Computed values

compound, system, functional, remark, core-level Ga 2p3/2 binding-energy shift (relative to the substrate's own line) [eV]
"hydroxylated β-Ga2O3(010), with 5.8 terminal OH and 5.8 bridging OH per nm²", "Ga atom (in C2H6GaO; bonded to O and C, and to 2 O of the surface) of the adsorbed product of the step O-GaMe2* + N2O → O-GaMe(OMe)* + N2 (earlier: GaMe3 binds at O-H and loses Me as CH4), coverage 0.73 per nm²", PBEsol ΔSCF on r2SCAN+rVV10 geometries, "its lab check passed, but had no case like this; the product may have lower forms", 0.60